Computed values

The Hᵢ–F_O pair in m-HfO₂ (charge +1, spin 1/2, on the O site with 3 Hf at a mean 2.08 Å, about C1 symmetry, nucleus: Hf with 7 O at 2.05 to 2.27 Å, 5.66 Å from the atom with the most spin) was studied in HSE06 (remark: hardly checked against measurements for such a metal; this charge is never the stable one; the orbital term is left out, and may be large; the isotropic part lacks core polarization), where its ¹⁷⁷Hf isotropic hyperfine parameter a_iso equals 16.2 MHz and its ¹⁷⁷Hf anisotropic hyperfine parameter b (A∥ = a + 2b) equals -0.40 MHz.